DFT results

Compound	Symmetry	Case	Method	Result
Li2AlGaTe2Se2	P1	-	r²SCAN	orientationally averaged effective hole mass (harmonic average) 0.472 m_e; mixing energy relative to Li2AlGaTe4 and Li2AlGaSe4 in the Pc structure 14.52 meV per atom
Ca2InPd	P4/mmm, #123	neutral V(Ca), 32-atom host supercell	HSEsol	density of electronic states g(E) within roughly 0.4 eV on either side of the Fermi level 0.388 states/eV per atom
Ge2Ni4Sc3Si2	Immm, #71	neutral Ge(Si), pure-element reservoirs, 33-atom supercell	GGA-PBEsol	formation energy 0.49 eV
(010) lead titanate surface	C2/m, #12	3.8 Å thick film	HSE	calculated VBM–CBM gap 4.35 eV